Task: estimate the HSE06 hybrid DFT result for the (10-10) Ti2AlN surface [P63/mmc] (12.8 Å thick film) (remark: doubtful: it includes the strain energy of another functional's geometry).
Answer: surface energy 2.87 J/m²

Task: estimate the GGA-PBEsol result for the (110) Heusler UNi2Sn surface (4.5 Å thick film).
Answer: net moment 0.44 μB per atom